Simulation summary

| Crystal | Space group | Functional | Result |
|---|---|---|---|
| CrRh6Ga5 | Cmmm | r2SCAN | largest spin moment within a sphere 3.17 μB |
| Ba2MnO4 (barium manganese oxide) | Pna21 | r²SCAN+U | largest spin moment within a sphere 2.33 μB; mean spin splitting in the top 1 eV of filled states 0.022 eV; mean spin splitting in the bottom 1 eV of empty states 0.008 eV |